First-principles data

* AlScNi2 (#225), DFT-r2SCAN optimised crystal structure: DFT (r2SCAN) average carrier speed at the Fermi level 5.35 ×10⁵ m/s
* Ga3Ta5 (#140), DFT-r2SCAN optimised crystal structure: DFT-PBEsol average carrier speed at the Fermi level 3.12 ×10⁵ m/s
* magnesium plumbide (Mg2Pb) (#62), structure optimized with r2SCAN, axes chosen so that c > a > b: DFT (r2SCAN) average carrier speed at the Fermi level 7.45 ×10⁵ m/s
* B2 IrLu (#221), DFT-r2SCAN optimised crystal structure: r2SCAN with spin–orbit coupling average carrier speed at the Fermi level 5.22 ×10⁵ m/s
* Ni5Sc9Ge8 (#71), structure optimized with r2SCAN, axes chosen so that c > b > a: LAK average carrier speed at the Fermi level 3.08 ×10⁵ m/s
* Al3Ru4B2 (#123), DFT-r2SCAN optimised crystal structure: r2SCAN with spin–orbit coupling average carrier speed at the Fermi level 4.73 ×10⁵ m/s
* pentatitanium trisilicide (Ti5Si3) (#193), DFT-r2SCAN optimised crystal structure: hybrid DFT (HSE06) average carrier speed at the Fermi level 3.89 ×10⁵ m/s
* NiYC2 (#38), structure optimized with r2SCAN, axes chosen so that c > b > a: LAK (remark: the lattice has imaginary phonons at 295 K in one or more functionals) average carrier speed at the Fermi level 4.58 ×10⁵ m/s
* CuZrSi2 (#129), DFT-r2SCAN optimised crystal structure: hybrid DFT (HSE06) average carrier speed at the Fermi level 6.98 ×10⁵ m/s
* Ca2Cu6P5 (I4/mmm), r2SCAN structure: LAK average carrier speed at the Fermi level 5.95 ×10⁵ m/s
* CuZr4P (#124), DFT-r2SCAN optimised crystal structure: hybrid DFT (HSE06) average carrier speed at the Fermi level 4.05 ×10⁵ m/s
* PdLi2 (#191), DFT-r2SCAN optimised crystal structure: DFT-PBEsol (remark: the lattice has imaginary phonons at 295 K in one or more functionals) average carrier speed at the Fermi level 8.93 ×10⁵ m/s